Calculated properties

We ran DFT (r2SCAN) on PdNiB in No. 11 and found that its formation enthalpy is -0.20 eV per atom.
When Sc3HfZr2 in Pmmn is calculated with DFT (r2SCAN), the elastic shear modulus is 28.9 GPa, the Young's modulus of elasticity is 76.2 GPa, the ν is 0.32, the D$_{calc}$ is 5.76 g/cm^3, the hydrostatic bulk modulus is 69.3 GPa and the universal anisotropy is 2.5.
When Al$_{4}$Zn$_{3}$PtSr$_{2}$ in No. 115 is calculated with DFT (r2SCAN), the hyperbolic spectral bandwidth Δ(ħω) is 0.00 eV and the mean imaginary dielectric constant ε₂ due to interband transitions at wavelengths of 800 to 2500 nm is 31.
We ran hybrid DFT (HSE06) on PaCuFrS$_{3}$ in No. 63 and found that its calculated min. direct gap is 2.26 eV.
We ran DFT (r2SCAN) on AlCuTi$_{6}$ in No. 187 and found that its electric field gradient V$_{zz}$ at Cu is 0.84 ×10²¹ V/m², its η$_{Q}$(Cu) is 0.08, its modulus of the copper nuclear quadrupole coupling e²Qq/h is 4.45 MHz, its Cu NQR frequency ν$_{NQR}$ (highest line) is 2.23 MHz, its electric field gradient V$_{zz}$ at Al is -0.29 ×10²¹ V/m² and its η$_{Q}$(Al) is 0.65.
When Pt$_{2}$YLiGe$_{2}$ in No. 164 is calculated with DFT (r2SCAN), the shortest Pt–Ge bond length is 2.48 Å, the shortest Li–Ge bond length is 2.79 Å and the shortest Y–Pt bond length is 3.14 Å.
When CrYbPoO$_{6}$ in No. 163 is calculated with DFT (r2SCAN), the electric field gradient V$_{zz}$ at Cr is -0.43 ×10²¹ V/m², the η$_{Q}$(Cr) is 0.98, the modulus of the chromium nuclear quadrupole coupling e²Qq/h is 1.56 MHz, the Cr NQR frequency ν$_{NQR}$ (highest line) is 0.895 MHz, the electric field gradient V$_{zz}$ at Po is 10.9 ×10²¹ V/m² and the η$_{Q}$(Po) is 0.41.
We ran DFT (r2SCAN) on SCBO in No. 121 and found that its hole effective mass m$_{h}$* in the (001) plane is 19 m₀.
When MoLu$_{2}$O$_{6}$ in No. 142 is calculated with DFT (r2SCAN), the shortest Mo–O bond length is 1.79 Å and the shortest Lu–O bond length is 2.17 Å.
We ran DFT (r2SCAN) on copper(II) sulfide in No. 186 and found that its Fermi-level density of states is 0.77 per eV per atom.
We ran DFT (r2SCAN) on Ba2PtGa3 in Pmm2 and found that its C$_{44}$ is 17.4 GPa, its C$_{55}$ is 18.3 GPa and its C$_{66}$ is 21.6 GPa.
We ran DFT (r2SCAN) on Ru$_{2}$NbZr in No. 123 and found that its shortest Nb–Ru bond length is 2.75 Å and its shortest Zr–Ru bond length is 2.81 Å.
We ran r²SCAN+rVV10 on CaHCl$_{2}$ in No. 12 and found that its electric field gradient V$_{zz}$ at Ca is 1.72 ×10²¹ V/m², its η$_{Q}$(Ca) is 0.06, its modulus of the calcium nuclear quadrupole coupling e²Qq/h is 1.70 MHz, its Ca NQR frequency ν$_{NQR}$ (highest line) is 0.363 MHz, its electric field gradient V$_{zz}$ at H is 3.07 ×10²¹ V/m² and its η$_{Q}$(H) is 0.07.
When PuAuBi$_{2}$O$_{8}$ in No. 2 is calculated with hybrid DFT (HSE06), the calculated VBM–CBM gap is 2.02 eV.
We ran hybrid DFT (HSE06) on C$_{14}$H$_{14}$CoO$_{7}$ in No. 15 and found that its calculated VBM–CBM gap is 3.64 eV.
We ran DFT (r2SCAN) on GaAgBa in No. 12 and found that its avg. Bader vol. (Ba) is 29.1 Å^3, its avg. Bader vol. (Ag) is 29.0 Å^3 and its avg. Bader vol. (Ga) is 25.4 Å^3.